Simulation summary

- diamond cubic Si in Fd-3m, N on Si's site next to interstitial C, charge -1, C1 symmetry, atom: the defect's N, with 3 Si as neighbours: r2SCAN largest wavenumber from the one-atom partial Hessian (rest of the lattice frozen) 756 cm^-1, single-atom vibrational frequency along the axis of intermediate stiffness with all other atoms frozen 651 cm^-1, lowest principal Einstein frequency of the atom with the rest of the lattice held fixed 294 cm^-1